Simulation summary

At the GAM level, a strontium substitutional on barium (site 2 of 2) in orthorhombic barium bismuth oxide (Ba2Bi2O7) (space group Imma, no. 74) (substituted fraction x = 1/8) (remark: doubtful: it includes the strain energy of another functional's geometry) shows an energy of substitution of 0.07 eV.
According to PET-OMAD-S (machine-learned potential), B substituting for C (site 5 of 6) in Ta2TiSi3C6 (space group P3m1) (1 in 18) has an energy of substitution of 1.41 eV.
According to DFT (LDA), orthorhombic rubidium silver tantalum sulfide (Rb2AgTaS4) (space group Fddd, no. 70) (remark: doubtful: it includes the strain energy of another functional's geometry) has a ΔE_f of -1.17 eV/atom.
According to r²SCAN+rVV10, orthorhombic Co6 Hf1 Si6 Ti1 Zr1 (space group Fmm2, no. 42) has a volume per atom of 12.9 Å^3/atom.
According to DFT-r2SCAN, the (010) face of monoclinic iron titanium silicide (FeTi2Si2) (space group C2/m, no. 12) (film thickness 5.6 Å) has a mean nearest-neighbour distance of 2.394 Å, a geometric slab thickness excluding atomic radii of 4.255 Å and a closest atom–atom distance of 2.289 Å.
According to mBEEF, a gold substitutional on rhodium (site 2 of 2) in monoclinic NbRh intermetallic (space group P2/m, no. 10) (substituted fraction x = 1/12) (remark: doubtful: it includes the strain energy of another functional's geometry) has an energy of substitution of 0.29 eV.
According to optPBE-vdW, the (10-10) surface of FeIrGa (space group P-62m) (16.4 Å film) has a WF of 5.02 eV.
At the DFT-r2SCAN level, a neutral barium monovacancy (9-fold site) in trigonal barium magnesium copper antimonide (Ba3Mg2Cu2Sb4) (space group P-3m1, no. 164) (44-atom supercell) shows an average outward movement of the atoms coordinating the defect site of -0.012 Å and a max. displacement of host atoms of 0.086 Å.
At the DFT-r2SCAN level, a neutral gallium-on-indium antisite (site 1 of 3) in trigonal ordered In0.375Ga0.125Al0.5P (space group P3m1, no. 156) (48-atom supercell) shows an average outward movement of the atoms coordinating the defect site of -0.146 Å and a max. displacement of host atoms of 0.179 Å.
According to DFT-PBEsol, a neutral gold monovacancy (next to 6 Au, 4 Fr and 4 Rb) in tetragonal FrRb2Au3 intermetallic (space group P4/mmm, no. 123) (24-atom supercell) has a computed maximum bandgap in the neighbourhood of the Fermi energy of 0.559 eV and a computed gap between the highest occupied and lowest unoccupied levels of 0.000 eV.
According to DFT-r2SCAN, Al substituting for In in Ti3InN (space group Pm-3m) (1 in 8) has a length of lattice vector a of 4.173 Å, a ⟨d_NN⟩ (dopant site, 12-fold coordination) of 2.853 Å and a ΔV/V (per-atom volumes) of -0.539 %.
At the r²SCAN+rVV10 level, ZrPtSe2Te2 (space group P3m1) shows a DOS near E_F (about ±0.4 eV) of 0.195 states/eV per atom.
At the DFT-HSE06 level, the (0001) face of rhombohedral Ta4Mo3 intermetallic (space group R-3m, no. 166) (film thickness 6.5 Å) shows a WF of 3.76 eV.
At the DFT-HSE06 level, the (110) surface of Fe4GaAl5 (space group P4/mmm) (8.2 Å film) shows a computed bandgap energy of 0.00 eV.
At the SOGGA level, a zinc substitutional on indium in hexagonal indium aluminum carbide (InAl2C) (space group P63/mmc, no. 194) (substituted fraction x = 1/8) (remark: doubtful: it includes the strain energy of another functional's geometry) shows an energy of substitution of 0.29 eV.
At the DFT-HSE06 level, cubic La3Au3Bi4 intermetallic (space group I-43d, no. 220) shows a computed maximum bandgap in the neighbourhood of the Fermi energy of 0.756 eV and a computed gap between the highest occupied and lowest unoccupied levels of 0.756 eV.